Calculated properties

bixbyite In2O3 in Ia-3, Zn on In's site next to a vacancy of O, charge +1, on the In site with 6 O at 2.13 to 2.23 Å, atom: O with 1 Zn at 2.08 Å and 3 In at 2.12 to 2.28 Å, 2.1 Å from the defect
functional: r²SCAN
O Bader charge q (ground state): -1.27 e
O Bader charge variation ΔQ with respect to the perfect lattice: 0.02 e

zinc oxide (ZnO), silver dopant on a zinc site complexed with an oxygen vacancy defect, charge -1, atom: O with 3 Zn at 1.93 to 1.94 Å and 1 Ag at 2.36 Å, 2.4 Å from the defect
functional: r²SCAN
O Bader charge q (ground state): -1.25 e
O Bader charge variation ΔQ with respect to the perfect lattice: 0.02 e

α-quartz SiO<sub>2</sub>(0001) surface at a geminal hydroxyl coverage of 9.7 nm⁻², O atom (bonded to O and Si of the surface) of adsorbed atomic O, adsorption density 0.70 nm⁻²
functional: r²SCAN on r²SCAN+rVV10 geometries
remark: at best metastable, as a reacted form is lower; a bond of the surface opens; less sure, as electrons probably drifted into a level that the hole pulls down
final-state partial charge on O from Bader analysis, including the charge of the core hole: -0.46 e
Bader electrons gained by the adsorbate upon core-hole creation (overestimates the charge transfer): 0.64

cubic Mo<sub>3</sub>Al in Pm-3n, No. 223, O trapped at a vacancy of Mo, O coordinated by 1 Al and 3 Mo
functional: r²SCAN
QTAIM atomic charge q(O): -1.36 e
Bader atomic volume of oxygen: 10.8 Å3

amorphous Al<sub>2</sub>O<sub>3</sub> with 7.2 OH groups/nm², O atom (in C2F3O2; bonded to C, and to Al of the surface) of reacted CF3COOH (split into C2F3O2 (on Al) and H (on O)), adsorption density 0.90 nm⁻²
functional: r²SCAN on r²SCAN+rVV10 geometries
remark: one small patch, and a learned potential made the glass; the surface is metastable, as it has a lower form; other products may be lower
ground-state q<sub>Bader</sub>(O): -1.31 e
final-state partial charge on O from Bader analysis, including the charge of the core hole: -0.75 e
Bader electrons gained by the adsorbate upon core-hole creation (overestimates the charge transfer): 0.11

hydroxyl-covered monoclinic HfO<sub>2</sub>(-111) with OH densities of 2.3 nm⁻² (terminal) and 2.3 nm⁻² (bridging), surface O atom (bonded to 2 Hf, and to Ti of the adsorbate; 0.6 Å below the adsorbate-free surface's top heavy atom) beside intact adsorbed TiCl4, adsorption density 0.76 nm⁻²
functional: r²SCAN on r²SCAN+rVV10 geometries
remark: a bond of the surface opens
ground-state q<sub>Bader</sub>(O): -1.15 e
final-state partial charge on O from Bader analysis, including the charge of the core hole: -0.74 e

TiN(001)/monoclinic HfO<sub>2</sub>(010)/TiN(001) capacitor with excess oxygen (7.5 atoms/nm²), O atom (bonded to 1 Al at 1.87 Å and 3 Hf at 2.18 to 2.21 Å; bonded to the added Al; 4.4 Å into the monoclinic HfO2(010) from the electrode's outer plane) at Al on Hf's site (3.4 Å into the monoclinic HfO2(010) from the electrode's outer plane) in a stack
functional: r²SCAN
remark: one small model of the interface
q<sub>Bader</sub>(O) in the ground state: -1.49 e
core-hole-induced increase in on-site electron occupation for bands within about 1 eV of E<sub>F</sub>: 0.00

half-monolayer (2×1) phase of O in triply coordinated sites on Mo(110), surface O atom (bonded to 3 Mo, and to Ti of the adsorbate; 0.2 Å above the adsorbate-free surface's top heavy atom; one of 2 alike) beside the adsorbed product of the step TiCl4 → TiCl3* + Cl*, adsorption density 0.89 nm⁻²
functional: r²SCAN on r²SCAN+rVV10 geometries
remark: the product may have lower forms
ground-state q<sub>Bader</sub>(O): -1.16 e
final-state partial charge on O from Bader analysis, including the charge of the core hole: -0.79 e
spread of the O 1s initial-state shifts across like atoms (highest minus lowest): 0.07 eV

clean (100)-oriented MgO surface, O atom (in C2H3O2; bonded to C, and to Mg of the surface; accepting an H bond from O; one of 2 alike) of reacted acetic acid (split into C2H3O2 (on Mg) and H (on O)), adsorption density 0.71 nm⁻²
functional: r²SCAN on r²SCAN+rVV10 geometries
remark: other products may be lower
ground-state q<sub>Bader</sub>(O): -1.31 e
final-state partial charge on O from Bader analysis, including the charge of the core hole: -0.74 e
Bader electrons gained by the adsorbate upon core-hole creation (overestimates the charge transfer): 0.11
spread of the O 1s initial-state shifts across like atoms (highest minus lowest): 0.08 eV

an extra O atom in amorphous Ta2N, in one cell, at the highest saddle of the easiest endless path, with nearby atoms Ta 1.92, Ta 1.97, Ta 2.03 Å away
functional: r²SCAN
remark: a learned potential made the glass
atoms-in-molecules (AIM) net charge on the O atom: -1.27 e
estimated oxygen partial volume v_O: 11.5 Å3
largest displacement of any host atom (here Ta): 0.47 angstrom

beta-gallium oxide, aluminum dopant on a gallium site complexed with the oxygen self-interstitial, Ga site (6 × O, 1.94–2.08 Å), q = -2
functional: r²SCAN
q<sub>Bader</sub>(O) for one atom 3.8 Å from the defect center: -1.28 e
q<sub>Bader</sub>(O) for one atom 3.9 Å from the defect center: -1.40 e
q<sub>Bader</sub>(O) for one atom 4.1 Å from the defect center: -1.31 e

monoclinic HZO (HfZrO<sub>4</sub>) in Pc, No. 7, hydrogen interstitial defect complexed with the oxygen self-interstitial, polar orthorhombic polymorph, (001) planes occupied alternately by hafnium and zirconium, defect of net charge -1 at the oxygen position 2.04 to 2.14 Å from 2 Hf and 2.17 Å from 1 Zr
functional: r²SCAN
q<sub>Bader</sub>(O) for one atom 0.7 Å from the defect center: -1.32 e
q<sub>Bader</sub>(O) for one atom 1.7 Å from the defect center: -1.28 e
q<sub>Bader</sub>(Hf) for one atom 1.8 Å from the defect center: 2.64 e
q<sub>Bader</sub>(Zr) for one atom 2.2 Å from the defect center: 2.66 e
q<sub>Bader</sub>(Hf) for one atom 2.7 Å from the defect center: 2.63 e
2-atom average QTAIM charge for the lower-valued of 2 kinds of O site 2.8 Å from the defect centre: -1.35 e

(-111)-oriented monoclinic ZrO<sub>2</sub> after surface hydroxylation (4.5 × 10¹⁴ OH/cm² in bridging sites), surface O atom (bonded to 3 Zr, and to Mo of the adsorbate; 0.8 Å below the adsorbate-free surface's top heavy atom) beside intact adsorbed MoO2Cl2, adsorption density 0.75 nm⁻²
functional: r²SCAN on r²SCAN+rVV10 geometries
remark: a bond of the surface opens
ground-state q<sub>Bader</sub>(O): -1.26 e
final-state partial charge on O from Bader analysis, including the charge of the core hole: -0.81 e

Ru(0001) with a quarter monolayer of atomic oxygen adsorbed at hcp hollows in a (2×2) arrangement, surface O atom (bonded to 3 Ru; level with the surface's top heavy atom; one of 4 alike)
functional: r²SCAN on r²SCAN+rVV10 geometries
ground-state q<sub>Bader</sub>(O): -0.87 e
final-state partial charge on O from Bader analysis, including the charge of the core hole: -0.65 e

monoclinic IGZO (InGaZnO<sub>4</sub>) in P2/m, No. 10, magnesium dopant on a zinc site complexed with the oxygen self-interstitial, row-ordered Ga/Zn, charge state +2
functional: r²SCAN
q<sub>Bader</sub>(O) for one atom 3.8 Å from the defect center: -1.29 e
q<sub>Bader</sub>(Ga) for one atom 3.8 Å from the defect center: 1.92 e
q<sub>Bader</sub>(Zn) for one atom 4.0 Å from the defect center: 1.32 e
q<sub>Bader</sub>(O) for one atom 4.0 Å from the defect center: -1.29 e

clean Ge(100)-p(2×2) surface with asymmetric dimers, O atom (bonded to H and C, and to Ge of the surface) of intact adsorbed MeOH, adsorption density 0.78 nm⁻²
functional: r²SCAN on r²SCAN+rVV10 geometries
ground-state q<sub>Bader</sub>(O): -1.19 e

bare NiAl(110), O atom (bonded to C; one of 4 alike) of intact adsorbed Mo(CO)6, coverage 1.08 per nm²
functional: r²SCAN on r²SCAN+rVV10 geometries
remark: at best metastable, as a reacted form is lower
ground-state q<sub>Bader</sub>(O): -1.13 e
final-state partial charge on O from Bader analysis, including the charge of the core hole: -0.73 e
Bader electrons gained by the adsorbate upon core-hole creation (overestimates the charge transfer): 0.92
spread of the O 1s initial-state shifts across like atoms (highest minus lowest): 0.13 eV

gaseous isopropanol (iPrOH), O atom (bonded to H and C), one molecule in free space
functional: r²SCAN on r²SCAN+rVV10 geometries
ground-state q<sub>Bader</sub>(O): -1.24 e
final-state partial charge on O from Bader analysis, including the charge of the core hole: -0.73 e

A-lanthanum oxide, aluminum dopant on a lanthanum site, charge state 0
functional: r²SCAN
average Bader charge of 4 O atoms 1.8 Å from the defect center: -1.52 e
average Bader charge of 3 La atoms 3.3 Å from the defect center: 2.08 e
average Bader charge of 3 O atoms 3.6 Å from the defect center: -1.41 e
average Bader charge of 6 La atoms 3.9 Å from the defect center: 2.10 e

OH/H-terminated Si(100)-(2×1) (one of each per dimer, all OH on the same side of the dimer row), surface O atom (bonded to H and Si; level with the surface's top heavy atom; one of 4 alike)
functional: r²SCAN on r²SCAN+rVV10 geometries
ground-state q<sub>Bader</sub>(O): -1.46 e
final-state partial charge on O from Bader analysis, including the charge of the core hole: -0.86 e

IrSi in Pnma, O trapped at a vacancy of Ir, O next to 2 Si and 1 Ir
functional: r²SCAN
QTAIM atomic charge q(O): -1.54 e
Bader atomic volume of oxygen: 11.7 Å3

bare Co(0001) slab, O atom (bonded to H and C; donating an H bond to O) of intact adsorbed acetylacetone (enol), adsorption density 1.19 nm⁻²
functional: r²SCAN on r²SCAN+rVV10 geometries
ground-state q<sub>Bader</sub>(O): -1.19 e
final-state partial charge on O from Bader analysis, including the charge of the core hole: -0.78 e
Bader electrons gained by the adsorbate upon core-hole creation (overestimates the charge transfer): 0.72

monoclinic HfO2(010) between W(110) electrodes with 5.6 more O per nm², O atom (bonded to 1 Hf at 2.11 Å and 3 W at 2.12 to 2.18 Å; 2.8 Å from the defect's centre; 1.2 Å outside the electrode's outer plane) at a W vacancy (in the electrode's outer plane) in a stack
functional: r²SCAN
remark: one small model of the interface
q<sub>Bader</sub>(O) in the ground state: -1.31 e

clean β-Si<sub>3</sub>N<sub>4</sub>(0001) slab, O atom (in C2H5O; bonded to C, and to Si of the surface) of reacted EtOH (split into C2H5O (on Si) and H (on N)), adsorption density 0.67 nm⁻²
functional: r²SCAN on r²SCAN+rVV10 geometries
remark: the surface is metastable, as it has a lower form; other products may be lower
ground-state q<sub>Bader</sub>(O): -1.41 e
final-state partial charge on O from Bader analysis, including the charge of the core hole: -0.80 e
Bader electrons gained by the adsorbate upon core-hole creation (overestimates the charge transfer): 0.19